Calculated properties

bare Si(100), with buckled dimers (p(2×2)), N atom (bonded to 3 Si of the surface) of reacted NF3 (split into N (on Si) and 3 × F (on Si)), coverage 0.85 per nm² by r²SCAN+rVV10 (remark: other products may be lower) → shortest bond length N-Si (to the surface) 1.71 Å, longest bond length N-Si (to the surface) 1.80 Å, height above the adsorbate-free surface's top heavy atom -0.5 Å